DFT results

formula, space group, system, functional, remark, E − E(C2/m ordering) [meV/atom]
AuCu2Ba4, "P1, No. 1", P1 ordered phase, BEEF-vdW, doubtful: it includes the strain energy of another functional's geometry, -3.646